Compound  Case  Functional  Remark  Result
gaseous SbCl3(thf)  name: trichloro(tetrahydrofuran)antimony  G0W0@ωB97X-D3(BJ)//ωB97X-D3(BJ)  not checked against measurements  ionisation energy of occupied level 8, counted from the highest, degenerate levels grouped 12.7 eV; ionisation energy of occupied level 9, counted from the highest, degenerate levels grouped 13.0 eV; ionisation energy of occupied level 10, counted from the highest, degenerate levels grouped 13.2 eV; ionisation energy of occupied level 11, counted from the highest, degenerate levels grouped 13.5 eV; ionisation energy of occupied level 12, counted from the highest, degenerate levels grouped 13.7 eV; ionisation energy of occupied level 13, counted from the highest, degenerate levels grouped 14.7 eV
gaseous InCl2(NEt2)  name: dichloro(diethylamido)indium  G0W0@ωB97X-D3(BJ)//ωB97X-D3(BJ)  not checked against measurements  ionisation energy of occupied level 8, counted from the highest, degenerate levels grouped 13.4 eV; ionisation energy of occupied level 9, counted from the highest, degenerate levels grouped 13.9 eV; ionisation energy of occupied level 10, counted from the highest, degenerate levels grouped 14.6 eV; ionisation energy of occupied level 11, counted from the highest, degenerate levels grouped 16.1 eV; ionisation energy of occupied level 12, counted from the highest, degenerate levels grouped 16.3 eV; ionisation energy of occupied level 13, counted from the highest, degenerate levels grouped 19.4 eV
gaseous Bi(OH)3  name: trihydroxobismuth  G0W0@ωB97X-D3(BJ)//ωB97X-D3(BJ)  not checked against measurements  ionisation energy of occupied level 8, counted from the highest, degenerate levels grouped 29.9 eV; ionisation energy of occupied level 9, counted from the highest, degenerate levels grouped 30.7 eV
gaseous AlMe(NH2)2  name: diamido(methyl)aluminium  G0W0@ωB97X-D3(BJ)//ωB97X-D3(BJ)  not checked against measurements  ionisation energy of occupied level 8, counted from the highest, degenerate levels grouped 16.2 eV; ionisation energy of occupied level 9, counted from the highest, degenerate levels grouped 21.9 eV; ionisation energy of occupied level 10, counted from the highest, degenerate levels grouped 25.9 eV